Computed values

Hg4 Pd2 Y3 [C2/m] was studied in PET-OMAD-S (machine-learned potential), where its G_VRH equals 21.14 GPa, its Young's modulus (Voigt–Reuss–Hill average) equals 58.33 GPa, its Poisson's ratio (Voigt–Reuss–Hill average) equals 0.380, its longitudinal wave velocity of the polycrystalline aggregate equals 3.152 km/s, its isotropic aggregate VS equals 1.389 km/s and its θD from elastic constants equals 167.7 K.
BaZn2O3 [Immm] was studied in vdW-DF-cx, where its G_VRH equals 56.00 GPa, its Young's modulus (Voigt–Reuss–Hill average) equals 145.6 GPa, its Poisson's ratio (Voigt–Reuss–Hill average) equals 0.300, its longitudinal wave velocity of the polycrystalline aggregate equals 5.475 km/s and its isotropic aggregate VS equals 2.925 km/s.